DFT results

Crystal; Symmetry; Case; Functional; Refractive index at λ = 589 nm from the Bethe–Salpeter equation
RbNaMgO2; C2/c; at 20 GPa; HSE06+BSE; 1.831